Simulation summary

crystal; symmetry; system; method; remark; result
Ti3NSe; Cmcm; -; r²SCAN; -; "cell parameter a 3.240 Å; unit-cell parameter b 10.58 Å; cell length c 7.816 Å; density 5.864 g/cm3; mean nearest-neighbor separation 2.184 Å; shortest interatomic distance 2.025 Å"
Mn2Ga2Sn; -; (0001) film, about 15 Å thick (on the ordered crystal's own axes), with Cd for the outermost Ga; GGA-PBEsol; -; E_vac − EF 3.94 eV
NbAgIn2; P4/mmm; Li-on-Ag substitution (LiAg), 1 in 8; HSE06; -; density of states N(E) averaged over approximately EF ± 0.4 eV 0.230 states/eV per atom
Pd2Au2Ag3; C2/m; (100) surface, 8.8 Å film; MS-B86bl; doubtful; E_vac − EF 4.33 eV
Mg2InBi; Pmmn; (001) facet, 10.5 Å film; r²SCAN; doubtful; density of states N(E) averaged over approximately EF ± 0.2 eV 0.391 states/eV per atom
TiNb2CN2; I4/mmm; (110) facet, 8.7 Å film; HSE06; -; calculated bandgap 0.00 eV
ordered MoS1.5Se0.5; R3m; As-on-Se substitution (AsSe) (site 1 of 2), 1 in 6; r2SCAN+D3(BJ); -; "cell parameter a 3.209 Å; cell length c 73.88 Å; ⟨d⟩ from the doped site to its 3 NNs 2.527 Å; change in cell volume per atom -0.847 %"
MnPt3O8; -; neutral Pt monovacancy (VPt) in a sheet, 36-atom cell, from the pure elements; HSE06; "not the ground state; doubtful: it includes the strain energy of another functional's geometry"; ΔEf 6.04 eV
Fe2Ge; -; film with its surfaces parallel to the (110) planes, about 11 Å thick; BEEF-vdW; -; "density of states N(E) averaged over approximately EF ± 0.2 eV 0.696 states/eV per atom; degree of spin polarisation around EF -38.01 %; maximum local spin moment 2.405 Bohr magnetons"
InMnVF6; P312; neutral F interstitial, 27-atom cell; r2SCAN+rVV10; -; "total magnetization of the cell 20 Bohr magnetons; maximum local spin moment 4.400 Bohr magnetons"
Ag7In3; C2/m; -; GGA-PBEsol; -; formation energy -0.05 eV/atom
TiTe4; P4/mcc; -; PET-OMat-S (machine-learned potential); -; cell volume per atom 29.5 Å3/atom